Simulation summary

cubic BaSnO$_{3}$ (110)/tetragonal La$_{2}$O$_{2}$Te (103) junction by r2SCAN+rVV10 -> interface separation energy 1.53 J/m^2, shortest interfacial contact distance 2.11 angstrom, interface dipole 0.680 eV
cubic Ge (110)/cubic Cu$_{3}$TaTe$_{4}$ (100) junction by r2SCAN+rVV10 -> interface separation energy 0.674 J/m^2, shortest interfacial contact distance 2.46 angstrom, interface dipole 0.703 eV
cubic K$_{3}$OI (100)/cubic ZnSe (110) junction by r2SCAN+rVV10 -> interface separation energy 0.687 J/m^2, shortest interfacial contact distance 1.84 angstrom, interface dipole -1.93 eV
cubic Na (100)/tetragonal Ba$_{2}$ZrO$_{4}$ (001) junction by r2SCAN+rVV10 (remark: this method failed a lab check: work of separation) -> interface separation energy 0.647 J/m^2
P63/mmc K3P(0001) on Fd-3m Ge(100) by r2SCAN+rVV10 -> interface separation energy 1.18 J/m^2, shortest interfacial contact distance 2.39 angstrom, interface dipole -2.91 eV
GaSe (0001) [P$\bar{6}$m2]/cubic Na$_{2}$Se (111) junction by r2SCAN+rVV10 -> interface separation energy 0.216 J/m^2, shortest interfacial contact distance 3.09 angstrom, interface dipole 0.159 eV
orthorhombic Ni$_{3}$B (011)/cubic NdN (100) junction by r2SCAN+rVV10 (remark: this method failed a lab check: work of separation) -> interface separation energy 2.58 J/m^2
hexagonal NbGe$_{2}$ (10$\bar{1}$0)/cubic Ag (110) junction, coincidence cell 2 by r2SCAN+rVV10 -> interface separation energy 2.35 J/m^2, shortest interfacial contact distance 2.68 angstrom, ΔΦ (film relative to the substrate) -0.380 eV
Fm-3m TbAs(100) on I4/mcm Ta2B(001) by r2SCAN+rVV10 -> interface separation energy 2.99 J/m^2, shortest interfacial contact distance 2.89 angstrom, ΔΦ (film relative to the substrate) -1.06 eV
Pb (111) bonded to LaAlO$_{3}$ (11$\bar{2}$0) by r2SCAN+rVV10 (remark: this method failed a lab check: a work of adhesion's change between two substrates) -> work of interfacial separation per unit area 0.490 J/m^2, interfacial work of adhesion (bounded above by 2γ of the metal) 0.494 J/m^2, equilibrium wetting angle θ$_{eq}$ 86.5 deg
Fm-3m Au(100) on I4/mmm Sr2TiO4(001) by r2SCAN+rVV10 (remark: this method failed a lab check: work of separation) -> interface separation energy 0.827 J/m^2
Sn (100) bonded to Sn-terminated SrSnO$_{3}$ (010) by r2SCAN+rVV10 (remark: this method failed a lab check: a work of adhesion's change between two substrates) -> work of interfacial separation per unit area 1.03 J/m^2, interfacial work of adhesion (bounded above by 2γ of the metal) 1.03 J/m^2, equilibrium wetting angle θ$_{eq}$ 42.2 deg
cubic Na (110)/trigonal Zr$_{5}$Te$_{6}$ (10$\bar{1}$1) junction by r2SCAN+rVV10 -> interface separation energy 0.806 J/m^2, shortest interfacial contact distance 3.00 angstrom, ΔΦ (film relative to the substrate) -1.12 eV
cubic LiF (100)/tetragonal BaSrTi$_{2}$O$_{6}$ (110) [perovskite (100)] junction by r2SCAN+rVV10 -> interface separation energy 1.34 J/m^2, shortest interfacial contact distance 2.10 angstrom, interface dipole -0.650 eV
cubic Ta$_{3}$Al$_{2}$C (110)/cubic CaO (100) junction, coincidence cell 2 by r2SCAN+rVV10 (remark: this method failed a lab check: work of separation) -> interface separation energy 1.30 J/m^2
hexagonal PtSn (10$\bar{1}$1)/hexagonal PdTe (10$\bar{1}$1) junction, coincidence cell 2 by r2SCAN+rVV10 -> interface separation energy 2.20 J/m^2, shortest interfacial contact distance 2.73 angstrom, ΔΦ (film relative to the substrate) -0.108 eV
F-43m BAs(111)B on P63mc InN(10-10) by r2SCAN+rVV10 -> interface separation energy 2.77 J/m^2, shortest interfacial contact distance 1.47 angstrom, interface dipole 0.826 eV
P63/mmc La(0001) on I41/a CaMoO4(112) by r2SCAN+rVV10 (remark: this method failed a lab check: work of separation) -> interface separation energy 2.26 J/m^2
cubic ScAl$_{3}$ (100)/tetragonal ScPO$_{4}$ (110) junction by r2SCAN+rVV10 (remark: this method failed a lab check: work of separation) -> interface separation energy 0.878 J/m^2
P6/mmm YSi2(10-11) on P-421m BaSe3(101) by r2SCAN+rVV10 (remark: this method failed a lab check: work of separation) -> interface separation energy 0.894 J/m^2
cubic CaF$_{2}$ (110)/monoclinic LaTaO$_{4}$ (001) junction, coincidence cell 2 by r2SCAN+rVV10 -> interface separation energy 1.43 J/m^2, shortest interfacial contact distance 2.14 angstrom, interface dipole -0.668 eV
trigonal CaMg$_{2}$As$_{2}$ (10$\bar{1}$1)/cubic AlAs (110) junction by r2SCAN+rVV10 -> interface separation energy 0.519 J/m^2, shortest interfacial contact distance 2.59 angstrom, interface dipole -1.20 eV
cubic ErMg (110)/orthorhombic Sr$_{2}$GeSe$_{4}$ (100) junction by r2SCAN+rVV10 (remark: this method failed a lab check: work of separation) -> interface separation energy 2.02 J/m^2
monoclinic SrAl$_{4}$O$_{7}$ (001)/orthorhombic P (010) junction by r2SCAN+rVV10 -> interface separation energy 0.293 J/m^2
tetragonal Pt$_{2}$Si (112)/cubic Nb (110) junction by r2SCAN+rVV10 -> interface separation energy 4.23 J/m^2, shortest interfacial contact distance 2.68 angstrom, ΔΦ (film relative to the substrate) 0.612 eV
P21/c XeF4(10-2) on Pnma LaRhO3(001) by r2SCAN+rVV10 -> interface separation energy 2.86 J/m^2, shortest interfacial contact distance 2.00 angstrom, interface dipole 2.29 eV
hexagonal Be (0001)/hexagonal HfB$_{2}$ (10$\bar{1}$1) junction by r2SCAN+rVV10 -> interface separation energy 3.08 J/m^2, shortest interfacial contact distance 1.95 angstrom, ΔΦ (film relative to the substrate) 1.09 eV
trigonal Zr$_{5}$Te$_{6}$ (10$\bar{1}$1)/cubic GeTe (100) junction by r2SCAN+rVV10 (remark: this method failed a lab check: work of separation) -> interface separation energy 0.463 J/m^2
Fm-3m ThP(100) on Pm-3m NdCd(110) by r2SCAN+rVV10 -> interface separation energy 1.46 J/m^2, shortest interfacial contact distance 2.84 angstrom, ΔΦ (film relative to the substrate) -0.681 eV
cubic ErMg (100)/cubic SrZrO$_{3}$ (100) junction by r2SCAN+rVV10 (remark: this method failed a lab check: work of separation) -> interface separation energy 1.80 J/m^2
hexagonal WN (0001)/tetragonal Ba$_{2}$ZrS$_{4}$ (001) junction by r2SCAN+rVV10 (remark: this method failed a lab check: work of separation) -> interface separation energy 2.04 J/m^2
monoclinic ZrS$_{3}$ (001)/tetragonal OsAl$_{2}$ (101) junction by r2SCAN+rVV10 -> interface separation energy 1.75 J/m^2, shortest interfacial contact distance 2.23 angstrom, interface dipole 0.366 eV